First-principles data

RhMn3Sc2 (P6_3/mmc, No. 194)
functional: DFT (r2SCAN)
mean spins with what they induce (Mn): 2.88 μB

SnPt2Y (Cmcm, No. 63)
functional: DFT (r2SCAN)
resistivity times mean free path along worst axis: 34.0 ×10⁻¹⁶ Ω m²

Pu2YTl3S6 (C2/m, No. 12)
functional: r2SCAN+rVV10
energy above hull: 0.0 meV/atom
cohesive energy: 4.70 eV/atom
density: 7.21 g/cm³
formation energy with spin-orbit coupling: -1.541 eV/atom

GaK5O4 (Pmmn, No. 59)
functional: r2SCAN shifted to the HSE06 gap
refractive index at long wavelengths: 1.65
electronic permittivity: 2.73
refractive index at 589 nm: 1.69
birefringence at long wavelengths: 0.028
birefringence at 589 nm: 0.032
Abbe number: 23

Y6Sb2AsTe3 (C2/m, No. 12)
functional: r2SCAN+rVV10
nearest neighbours (Y–As): 2.83 Å
nearest neighbours (Y–Sb): 3.01 Å
nearest neighbours (Y–Te): 3.08 Å

Al2Ga3La2 (Cmcm, No. 63)
functional: DFT (r2SCAN)
unscreened plasma energy of free electrons: 3.05 eV
least unscreened plasma energy over polarisations: 2.73 eV
lowest plasmon: 13.31 eV
plasmonic quality −ε1/ε2 at 633 nm: 0.10
sunlight absorbed by an opaque piece: 40 %
daylight through a 10 nm film: 18 %

RhOsCsP2 (I-4m2, No. 119)
functional: DFT (r2SCAN)
electrons per atom (filled shells, Cs 5p): 6.0
band centre from the Fermi level (filled shells, Cs 5p): -9.42 eV
electrons per atom (filled shells, Os 5d): 7.2
band centre from the Fermi level (filled shells, Os 5d): -2.97 eV
electrons per atom (filled shells, Rh 4d): 8.3
band centre from the Fermi level (filled shells, Rh 4d): -3.24 eV

Sn4GaMg3Sr2 (P-4m2, No. 115)
functional: DFT (r2SCAN)
states at Fermi level with spin-orbit coupling: 0.23 per eV per atom

InTi4GeC2 (P-6m2, No. 187)
functional: DFT (r2SCAN)
states at the Fermi level: 0.38 per eV per atom

SrCuZnF6 (C2)
functional: r2SCAN shifted to the HSE06 gap
onset of direct absorption at 1 per μm: 4.79 eV
calculated onset above band gap: 0.03 eV
onset of direct absorption at 10 per μm: 7.99 eV
direct absorption at 589 nm: 0.00 per μm
efficiency of an ideal solar cell 0.5 μm thick by direct absorption: 0.0 %

Cr4V2Si5 (Ibam, No. 72)
functional: DFT (r2SCAN)
magnetisation: 0.46 T
spin polarisation at Fermi level: 14 %

PtNiMg2 (I4/mmm, No. 139)
functional: DFT (r2SCAN)
plasma frequency: 6.40 eV
rms Fermi velocity: 9.85 ×10⁵ m/s
resistivity times mean free path: 12.1 ×10⁻¹⁶ Ω m²
lowest plasma frequency: 5.81 eV
highest plasma frequency: 7.43 eV
resistivity times mean free path along best axis: 8.50 ×10⁻¹⁶ Ω m²